Within PBEsol on HSE06 geometries, interstitial H (charge +1; 1.7 Å into the amorphous SiO2 from the interface; nearest its centre are H at 0.0 Å, O at 1.0 Å and Si at 2.3 Å) in a stack of amorphous Hf0.5Zr0.5O2 on amorphous SiO2 (remark: atoms' shifts narrowly missed their lab check; one small model of the interface) is found to have an initial-state shift in the 2p binding energy of one silicon atom caused by the defect centered 3.2 Å away of 0.29 eV, a defect-induced chemical shift of the oxygen 1s binding energy (initial state, one atom, lower-valued of 2 environments at 3.4 Å from the defect centre) of 0.33 eV, a defect-induced O 1s BE shift without final-state effects (one atom 3.4 Å from the defect center, higher signed value of the 2 site types there) of 0.46 eV and an initial-state shift in the 1s binding energy of one oxygen atom caused by the defect centered 3.6 Å away of 0.26 eV.
An O vacancy (charge +2; 0.6 Å into the amorphous SiO2 from the SiO2/HfO2 interface nearest the channel's upper face; nearest its centre are O at 1.7 Å, Hf at 2.3 Å and O at 2.5 Å) in a stack of HfO2/SiO2 gate stack on Si(110) was studied in PBEsol on HSE06 geometries (remark: atoms' shifts narrowly missed their lab check; one small model of the interface; includes a wider rearrangement of the stack), where its initial-state shift in the 2p binding energy of one silicon atom caused by the defect centered 2.8 Å away equals 0.99 eV, its initial-state shift in the 1s binding energy of one oxygen atom caused by the defect centered 2.8 Å away equals 0.46 eV, its initial-state shift in the 2p binding energy of one silicon atom caused by the defect centered 3.1 Å away equals 0.49 eV, its initial-state contribution to the defect-induced O 1s binding-energy shift ΔE_B of an individual atom 3.2 Å from the defect center (algebraically 3rd highest of 3 distinct shifts at that distance) equals 0.25 eV, its initial-state O 1s BE shift due to the defect for the atom with the 2nd highest of 3 distinct values 3.2 Å from its center equals 0.50 eV and its initial-state contribution to the defect-induced O 1s binding-energy shift ΔE_B of an individual atom 3.2 Å from the defect center (algebraically largest of 3 distinct shifts at that distance) equals 0.74 eV.
Interstitial H (charge -1; 7.5 Å into the Si0.5Ge0.5 from the interface; nearest its centre are H at 0.0 Å, Si at 1.6 Å and Si at 2.3 Å) in a stack of fully strained Si0.5Ge0.5 on Si(001) was studied in PBEsol on HSE06 geometries (remark: atoms' shifts narrowly missed their lab check; one small model of the interface), where its mean initial-state Si 2p core-level shift (CLS) in binding energy due to the defect for 2 atoms at 4.4 Å from its centre equals -0.23 eV and its initial-state shift in the 2p binding energy of one germanium atom caused by the defect centered 4.5 Å away equals -0.17 eV.
Si on C's site (charge 0; 6.8 Å into the 4H-SiC from the interface; nearest its centre are Si at 0.0 Å, Si at 2.2 Å and Si at 2.2 Å) in a stack of SiO2 film on (11-20)-oriented 4H-SiC was studied in PBEsol on HSE06 geometries (remark: atoms' shifts narrowly missed their lab check; one small model of the interface), where its mean initial-state Si 2p core-level shift (CLS) in binding energy due to the defect for 4 atoms at 2.2 Å from its centre equals -0.49 eV, its mean initial-state C 1s core-level shift (CLS) in binding energy due to the defect for 3 atoms at 3.1 Å from its centre equals 0.02 eV, its initial-state shift in the 2p binding energy of one silicon atom caused by the defect centered 3.1 Å away equals 0.19 eV and its mean initial-state C 1s core-level shift (CLS) in binding energy due to the defect for 8 atoms at 3.2 Å from its centre equals 0.02 eV.
A Si dangling bond (backed by three O) with added CH3 (charge 0; 2.8 Å into the amorphous SiO2 from the interface; nearest its centre are C at 0.1 Å, H at 1.1 Å and H at 1.1 Å) in a stack of SiO2 on Si(001) was studied in PBEsol on HSE06 geometries (remark: atoms' shifts narrowly missed their lab check; one small model of the interface), where its defect-induced Si 2p core-level binding energy shift (initial-state approximation, mean of 3 atoms at 4.3 Å from the defect centre, higher-valued of 2 groups there) equals 0.02 eV, its initial-state shift in the 1s binding energy of one oxygen atom caused by the defect centered 4.4 Å away equals 0.03 eV and its initial-state shift in the 1s binding energy of one oxygen atom caused by the defect centered 5.1 Å away equals -0.06 eV.
Interstitial H (charge +1; 0.1 Å into the Si from the interface; nearest its centre are H at 0.0 Å, Si at 1.5 Å and O at 2.3 Å) in a stack of Si4O5N2 on Si(001) was studied in PBEsol on HSE06 geometries (remark: atoms' shifts narrowly missed their lab check; one small model of the interface; includes a wider rearrangement of the stack; atoms move off their sites), where its initial-state shift in the 2p binding energy of one silicon atom caused by the defect centered 1.5 Å away equals -0.59 eV, its initial-state shift in the 1s binding energy of one oxygen atom caused by the defect centered 2.3 Å away equals 0.53 eV, its initial-state shift in the 1s binding energy of one nitrogen atom caused by the defect centered 2.5 Å away equals 0.05 eV, its initial-state shift in the 1s binding energy of one oxygen atom caused by the defect centered 2.6 Å away equals 2.19 eV, its initial-state shift in the 2p binding energy of one silicon atom caused by the defect centered 2.7 Å away equals 0.85 eV and its initial-state shift in the 1s binding energy of one oxygen atom caused by the defect centered 2.7 Å away equals 0.64 eV.
Within PBEsol on HSE06 geometries, a Si dangling bond (backed by two Si and one O) (charge +1; 0.1 Å into the Si from the interface; nearest its centre are Si at 0.0 Å, O at 1.7 Å and O at 1.8 Å) in a stack of Al2O3 on Si(001) (remark: atoms' shifts narrowly missed their lab check; one small model of the interface) is found to have an initial-state shift in the 2p binding energy of one silicon atom caused by the defect centered 3.8 Å away of 0.32 eV, an initial-state contribution to the defect-induced Si 2p binding-energy shift ΔE_B of an individual atom 3.9 Å from the defect center (algebraically 3rd highest of 3 distinct shifts at that distance) of 0.09 eV, an initial-state Si 2p BE shift due to the defect for the atom with the 2nd highest of 3 distinct values 3.9 Å from its center of 0.34 eV, an initial-state contribution to the defect-induced Si 2p binding-energy shift ΔE_B of an individual atom 3.9 Å from the defect center (algebraically largest of 3 distinct shifts at that distance) of 0.42 eV and an initial-state shift in the 1s binding energy of one oxygen atom caused by the defect centered 3.9 Å away of 0.26 eV.
Within PBEsol on HSE06 geometries, interstitial H (charge -1; 0.8 Å into the Si from the interface; nearest its centre are H at 0.0 Å, Si at 1.5 Å and N at 2.5 Å) in a stack of Si3N4 on (001)-oriented Si (remark: atoms' shifts narrowly missed their lab check; one small model of the interface) is found to have an initial-state shift in the 2p binding energy of one silicon atom caused by the defect centered 2.9 Å away of -0.31 eV, an initial-state shift in the 2p binding energy of one silicon atom caused by the defect centered 3.0 Å away of -0.36 eV, a defect-induced chemical shift of the silicon 2p binding energy (initial state, one atom, lower-valued of 2 environments at 3.1 Å from the defect centre) of -0.91 eV, a defect-induced Si 2p BE shift without final-state effects (one atom 3.1 Å from the defect center, higher signed value of the 2 site types there) of -0.46 eV, an initial-state shift in the 2p binding energy of one silicon atom caused by the defect centered 3.3 Å away of -0.26 eV and an initial-state shift in the 1s binding energy of one nitrogen atom caused by the defect centered 3.9 Å away of -0.49 eV.